Task: estimate the GGA-PBEsol result for Mn4Co5Ni [P4/mmm].
Answer: average DOS within approximately ±0.4 eV of the Fermi level 1.209 states/eV per atom, degree of spin polarisation around E_F 17.35 % and maximum atom-resolved spin moment 2.715 μB

Q: What does r²SCAN give for In incorporated on the Au sublattice (In_Au) (site 1 of 3) in Y₄Au₃Al [Pmm2] (site fraction 1/12)?
A: The average DOS within approximately ±0.4 eV of the Fermi level is 0.756 states/eV per atom.

Task: estimate the HSE result for a neutral Ga antisite on the Ba site (Ga_Ba) in BaAu₃Ga₂ [P6/mmm] (supercell of 36 atoms).
Answer: average DOS within approximately ±0.4 eV of the Fermi level 0.354 states/eV per atom

Task: estimate the optPBE-vdW result for a neutral Al vacancy (site 2 of 2) in CaAg6Al6 [C2/m] (26-atom cell).
Answer: average DOS within approximately ±0.4 eV of the Fermi level 0.315 states/eV per atom

Q: What does GGA-PBEsol give for Zn incorporated on the Ag sublattice (Zn_Ag) in Pt₃Ag [I4/mmm] (site fraction 1/8)?
A: The average DOS within approximately ±0.4 eV of the Fermi level is 1.049 states/eV per atom.

Task: estimate the GGA-PBEsol result for Pd incorporated on the Pt sublattice (Pd_Pt) in L12 CrPt₃ [Pm3̄m] (site fraction 1/24).
Answer: average DOS within approximately ±0.4 eV of the Fermi level 1.074 states/eV per atom, degree of spin polarisation around E_F 61.39 %, total spin moment per cell 20.75 μB and maximum atom-resolved spin moment 2.695 μB

Task: estimate the BLYP result for the neutral Ag vacancy (V_Ag) (site 4 of 5) in MgAg₁₂Sn₃ [P4/mmm] (supercell of 32 atoms).
Answer: average DOS within approximately ±0.4 eV of the Fermi level 0.325 states/eV per atom

Q: What does r²SCAN give for NbCo [P2/m]?
A: The average DOS within approximately ±0.4 eV of the Fermi level is 1.068 states/eV per atom.

Q: What does GGA-PBEsol give for Hg incorporated on the Cu sublattice (Hg_Cu) (site 1 of 2) in famatinite Cu₃SbS₄ [I4̄2m] (site fraction 1/12)?
A: The average DOS within approximately ±0.4 eV of the Fermi level is 0.341 states/eV per atom.

Task: estimate the MS0 result for Co₃Ni [P6₃/mmc].
Answer: average DOS within approximately ±0.4 eV of the Fermi level 0.693 states/eV per atom, degree of spin polarisation around E_F -53.54 % and maximum atom-resolved spin moment 1.836 μB

Q: What does OFR2 give for neutral C in an interstitial position (Cᵢ) in Sc₃O [P6₃/mcm] (supercell of 24 atoms)?
A: The average DOS within approximately ±0.4 eV of the Fermi level is 1.012 states/eV per atom.

Task: estimate the optB88-vdW result for Ca4Au5Si3 [Cm] (remark: doubtful: the average over energy may be far from the value at the Fermi level itself, and can even change the other way).
Answer: average DOS within approximately ±0.4 eV of the Fermi level 0.340 states/eV per atom